Computed values

r²SCAN predicts that a MnCoP(101) slab [Pnma, no. 62] (slab: large) has an adsorption energy of F by r2SCAN of -1.173 eV.
r²SCAN gives the (001) surface of UAl2Ge [P4/mmm] an adsorption energy of F by r2SCAN of -2.336 eV.
r²SCAN predicts that the (10-14) surface of TiWC2 [R-3m] (slab: large) has an adsorption energy of F by r2SCAN of -1.336 eV.
r²SCAN predicts that a TiCuGe(210) slab [Pnma, no. 62] has an adsorption energy of F by r2SCAN of -1.765 eV.
r²SCAN gives a Hf6N(0001) slab [P-31m, no. 162] (slab: large) an adsorption energy of F by r2SCAN of -3.009 eV.
r²SCAN gives a ZrTiN2(10-14) slab [R-3m, no. 166] an adsorption energy of F by r2SCAN of -2.441 eV.
r²SCAN predicts that a Tb2FeCo3(10-11) slab [R-3m, no. 166] has an adsorption energy of F by r2SCAN of -2.393 eV.
r²SCAN predicts that the (001) surface of TiTa2B2 [P4/mbm] (slab: large) has an adsorption energy of F by r2SCAN of -2.576 eV.
r²SCAN gives a Zr3Ga2(100) slab [P4/mbm, no. 127] an adsorption energy of F by r2SCAN of -2.894 eV.
r²SCAN gives Nb3O [R-3c, no. 167] (remark: −2.25 eV on another face) an adsorption energy of F by r2SCAN of -2.834 eV.
r²SCAN gives a Zr2ZnN(150) slab [Cmcm, no. 63] an adsorption energy of F by r2SCAN of -2.40 eV.
r²SCAN predicts that a BaNb5O8(100) slab [P4/m, no. 83] has an adsorption energy of F by r2SCAN of -2.231 eV.